monoclinic NbMoS2Se2 (C2/m, No. 12)
functional: r2SCAN+D3(BJ)
lattice parameter along the a axis: 25.55 Å
b-axis lattice constant: 3.327 Å
unit-cell edge length c: 5.747 Å
mass density: 5.682 g cm⁻³
average nearest-neighbour interatomic distance: 2.458 Å
conventional-cell β: 100.5 deg

delta′-Ti2N (I4_1/amd, No. 141), Ti-site Si, 1-in-20 replacement
functional: LDA
electronic density of states near the Fermi level (within about 0.4 eV): 0.504 states/eV per atom

rhombohedral Na2Li2SrP2 (R-3m, No. 166), Li-site Pb, 1-in-14 replacement
functional: HSE06
theoretical largest eigenvalue gap in the neighborhood of the Fermi level: 1.341 eV
theoretical electronic gap between occupied and empty levels: 0.000 eV

cubic Sc2O3 (Ia-3), Sn substituting for Sc (site 2 of 2), 1 in 16
functional: MGGAC
net magnetic moment of the simulation cell (spin only): 0.998 μB
largest on-site spin moment: 0.409 μB